Computed values

PBEsol on HSE06 geometries gives a Si dangling bond (backed by three O) with added CH3 (charge 0; 2.8 Å into the amorphous SiO2 from the interface; nearest its centre are C at 0.1 Å, H at 1.1 Å and H at 1.1 Å) in a stack of SiO2/Si(001) (remark: atoms' shifts narrowly missed their lab check; one small model of the interface) an initial-state O 1s binding energy shift due to the defect, for a single atom 3.8 Å from the defect centre of 0.02 eV, an initial-state Si 2p binding energy shift due to the defect, for a single atom 3.8 Å from the defect centre of 0.01 eV, a defect-induced initial-state O 1s binding-energy shift averaged over 2 atoms 4.1 Å from the defect center of 0.00 eV, an initial-state Si 2p binding energy shift due to the defect, for a single atom 4.1 Å from the defect centre of -0.04 eV, an initial-state Si 2p binding energy shift due to the defect, for a single atom 4.2 Å from the defect centre of -0.08 eV and a defect-induced Si 2p XPS binding energy shift in the initial-state approximation for the one atom of the lower-valued of 2 types located 4.3 Å from the center of the defect of -0.09 eV. PBEsol on HSE06 geometries gives an O vacancy with added H (charge -1; 0.3 Å into the amorphous SiO2 from the interface; nearest its centre are H at 0.0 Å, Si at 1.6 Å and Hf at 2.1 Å) in a stack of amorphous SiO2 with an orthorhombic Hf0.5Zr0.5O2(100) overlayer (remark: atoms' shifts narrowly missed their lab check; one small model of the interface; the alloy is an ordered stand-in; atoms move off their sites) an initial-state O 1s binding energy shift due to the defect, for a single atom 3.7 Å from the defect centre of -0.15 eV, an initial-state Si 2p binding energy shift due to the defect, for a single atom 3.8 Å from the defect centre of -0.20 eV, an initial-state O 1s binding energy shift due to the defect, for a single atom 3.8 Å from the defect centre of -0.09 eV and an initial-state O 1s binding energy shift due to the defect, for a single atom 3.9 Å from the defect centre of -0.22 eV. PBEsol on HSE06+D3(BJ) geometries predicts that Cl on S's site with added H (charge 0; spin moment 2 μB; 0.5 Å into the monolayer MoS2 from the interface; nearest its centre are Cl at 1.3 Å, H at 1.3 Å and O at 1.9 Å) in a stack of a-HfO2/ML-MoS2 (remark: atoms' shifts narrowly missed their lab check; one small model of the interface) has an initial-state O 1s binding energy shift due to the defect, for a single atom 1.9 Å from the defect centre of 1.68 eV, an initial-state S 2p binding energy shift due to the defect, for a single atom 2.4 Å from the defect centre of -0.01 eV, an initial-state S 2p binding energy shift due to the defect, for a single atom 2.7 Å from the defect centre of -0.18 eV, an initial-state Mo 3d binding energy shift due to the defect, for a single atom 2.9 Å from the defect centre of -0.19 eV, an initial-state Hf 4f binding energy shift due to the defect, for a single atom 3.0 Å from the defect centre of 0.53 eV and an initial-state O 1s binding energy shift due to the defect, for a single atom 3.3 Å from the defect centre of 0.14 eV. PBEsol on HSE06 geometries predicts that an O vacancy with added 2 H (charge +4; 0.4 Å into the amorphous Al2O3 from the interface; nearest its centre are H at 2.1 Å, Ga at 2.3 Å and O at 2.4 Å) in a stack of amorphous Al2O3/amorphous InGa3Zn2O8 heterostructure (remark: atoms' shifts narrowly missed their lab check; one small model of the interface; includes a wider rearrangement of the stack; an unsure alignment; the passivant doesn't stay bonded at the defect) has an initial-state O 1s binding energy shift due to the defect, for a single atom 4.8 Å from the defect centre of -0.02 eV and an initial-state Ga 2p binding energy shift due to the defect, for a single atom 5.0 Å from the defect centre of 0.43 eV. PBEsol on HSE06 geometries predicts that an O vacancy (charge +2; 1.7 Å into the amorphous SiO2 from the SiO2/Hf0.5Zr0.5O2 interface nearest the channel's lower face; nearest its centre are O at 2.4 Å, Si at 2.5 Å and O at 2.6 Å) in a stack of Hf0.5Zr0.5O2/SiO2 bilayer on (001) silicon (remark: atoms' shifts narrowly missed their lab check; one small model of the interface) has an initial-state O 1s binding energy shift due to the defect, for a single atom 2.4 Å from the defect centre of 0.93 eV, an initial-state Si 2p binding energy shift due to the defect, for a single atom 2.5 Å from the defect centre of 0.86 eV, a defect-induced O 1s XPS binding energy shift in the initial-state approximation for the one atom of the lower-valued of 2 types located 2.6 Å from the center of the defect of 0.49 eV, an initial-state ΔBE(O 1s) due to the defect (single atom, higher ΔBE of 2 site types 2.6 Å from defect center) of 0.85 eV, an initial-state Si 2p binding energy shift due to the defect, for a single atom 2.6 Å from the defect centre of 0.40 eV and an initial-state O 1s binding energy shift due to the defect, for a single atom 2.7 Å from the defect centre of 0.54 eV. PBEsol on HSE06 geometries predicts that an O vacancy (charge 0; 5.6 Å into the amorphous SiO2 from the interface; nearest its centre are Si at 1.3 Å, Si at 1.4 Å and O at 2.3 Å) in a stack of Si0.5Ge0.5(001)/SiO2 heterostructure with the Si0.5Ge0.5 epitaxially strained to Si (remark: atoms' shifts narrowly missed their lab check; one small model of the interface; the alloy is an ordered stand-in) has an initial-state O 1s binding energy shift due to the defect, for a single atom 2.6 Å from the defect centre of 0.05 eV, an initial-state Si 2p binding energy shift due to the defect, for a single atom 3.6 Å from the defect centre of 0.14 eV, an initial-state O 1s binding energy shift due to the defect, for a single atom 3.6 Å from the defect centre of -0.03 eV, an initial-state Si 2p binding energy shift due to the defect, for a single atom 3.9 Å from the defect centre of 0.00 eV, a defect-induced initial-state O 1s binding-energy shift averaged over 2 atoms 3.9 Å from the defect center of 0.04 eV and an initial-state O 1s binding energy shift due to the defect, for a single atom 4.0 Å from the defect centre of 0.08 eV.